Calculated properties

- zinc-blende GaAs [F-43m], Ta on Ga's site, charge +2: GGA-PBEsol (remark: from a small supercell, whose images affect the defect strongly) isotropic on-site force constant of Ta 16.9 eV/Å²